MnPt4Zn3 (I4/mmm, no. 139) by r2SCAN -> Mn 3d partial density of states at the Fermi level per eV per Mn atom 0.18, Pt 5d partial density of states at the Fermi level per eV per Pt atom 0.15, Zn 3d partial density of states at the Fermi level per eV per Zn atom 0.007
NiCu3 (P2/m, no. 10) by r2SCAN -> Ni 3d partial density of states at the Fermi level per eV per Ni atom 0.92, Cu 3d partial density of states at the Fermi level per eV per Cu atom 0.12
YbAg2 (I4/mmm, no. 139) by r2SCAN -> Yb 5d partial density of states at the Fermi level per eV per Yb atom 0.59, Yb 4f partial density of states at the Fermi level per eV per Yb atom 2.25, Ag 4d partial density of states at the Fermi level per eV per Ag atom 0.026
Ce2AuSi3 (P-6m2, no. 187) by r2SCAN -> Ce 5d partial density of states at the Fermi level per eV per Ce atom 0.58, Ce 4f partial density of states at the Fermi level per eV per Ce atom 1.93, Au 5d partial density of states at the Fermi level per eV per Au atom 0.061, Si 3p partial density of states at the Fermi level per eV per Si atom 0.21